Simulation summary

[DFT-PBE] LiLa2RuO6 (P21/c), -0.75% biaxial strain in the (010) plane: mean electron effective mass = 1.54 electron masses